Simulation summary

titanium nitride [Fm-3m], ordered alloy formed by replacing 1 out of every 8 Ti atoms with Fe, neutral Ti7FeN8 cell of symmetry Fm-3m, in tension along [100], other stresses relaxed | DFT-r2SCAN | d(Fe–N) of the most stretched bond at tensile strain ε = 0% 2.149 angstrom | d(Fe–N) of the most stretched bond at tensile strain ε = 1% 2.176 angstrom | d(Fe–N) of the most stretched bond at tensile strain ε = 2.5% 2.218 angstrom | d(Fe–N) of the most stretched bond at tensile strain ε = 5% 2.288 angstrom | d(Fe–N) of the most stretched bond at tensile strain ε = 7.5% 2.359 angstrom | d(Fe–N) of the most stretched bond at tensile strain ε = 10% 2.430 angstrom